TiFeO3 in Cmcm
functional: MACE-MPA-0 (machine-learned potential)
energy per atom referenced to the R3̄ structure: 105.9 meV per atom